At the GGA-PBEsol level, the (10-10) surface plane of hexagonal HfIrIn (space group P-62m) (8.8 Å film) shows a D(E) averaged from about 0.2 eV below to about 0.2 eV above E_F of 0.655 states/eV per atom.

At the r²SCAN level, the (101) surface plane of tetragonal RuNi2Al3 (space group P4/mmm) (11.2 Å film) shows a D(E) averaged from about 0.2 eV below to about 0.2 eV above E_F of 0.516 states/eV per atom.